monoclinic Rb2Mg2TeO6 [C2/m, no. 12] was studied in r2SCAN, where its energy separation between the two highest valence bands equals 0.13 eV.
Within r²SCAN+rVV10, NaSrGaP2 [C2/m] is found to have an energy separation between the two highest valence bands of 0.10 eV.
Within r²SCAN+rVV10, triclinic trifluorophenylboronic acid (C6H4BF3O2) [P-1, no. 2] is found to have an energy separation between the two highest valence bands of 0.00 eV.
Within r²SCAN+rVV10, orthorhombic BaSrZnSe3 [Pnma, no. 62] is found to have an energy separation between the two highest valence bands of 0.00 eV.
triclinic C14H15ClN2OPd [P-1, no. 2] was studied in r²SCAN+rVV10, where its energy separation between the two highest valence bands equals 0.05 eV.
Within r²SCAN+rVV10, Rb2Se5 [P212121] is found to have an energy separation between the two highest valence bands of 0.00 eV.
Within r2SCAN, Li2Sr2Nb4O13 [I4/mmm] is found to have an energy separation between the two highest valence bands of 0.00 eV.
Tl4S3 [P21/c] was studied in r²SCAN+rVV10, where its energy separation between the two highest valence bands equals 0.04 eV.
Within r²SCAN+rVV10, orthorhombic FrHCl2 [Immm, no. 71] is found to have an energy separation between the two highest valence bands of 0.06 eV.
rhombohedral NaLi6BiO6 [R-3m, no. 166] was studied in r2SCAN, where its energy separation between the two highest valence bands equals 0.02 eV.
Within r²SCAN+rVV10, orthorhombic Ba4PCl5 [Immm, no. 71] is found to have an energy separation between the two highest valence bands of 0.13 eV.
Within r²SCAN+rVV10, C10H7Cl2NO [P-1] is found to have an energy separation between the two highest valence bands of 0.43 eV.
Within r²SCAN+rVV10, monoclinic C10H6Br6HgN2 [C2/m, no. 12] is found to have an energy separation between the two highest valence bands of 0.04 eV.
Within r²SCAN+rVV10, C4H20I8N2O4Sb2 [P21/c] is found to have an energy separation between the two highest valence bands of 0.40 eV.
rhombohedral Cs3Y2(NH2)9 [R-3c, no. 167] was studied in r2SCAN, where its energy separation between the two highest valence bands equals 0.01 eV.
tetragonal Rb2AgLuF6 [I4/m, no. 87] was studied in r2SCAN, where its energy separation between the two highest valence bands equals 0.01 eV.